Computed values

compound & symmetry & case & theory & remark & isotropic part of the ²⁹Si hyperfine tensor [MHz] & anisotropic ²⁹Si hyperfine constant b (A∥ = a + 2b) [MHz] \\
\hline
diamond cubic Si & Fd-3m & interstitial Mn, charge +1, spin 2, about C3v symmetry, nucleus: Si with 4 Si at 2.35 to 2.36 Å, 4.75 Å from the atom with the most spin & DD-PBE0 on HSE06 geometries & the isotropic part lacks core polarization & 2.73 & -0.26 \\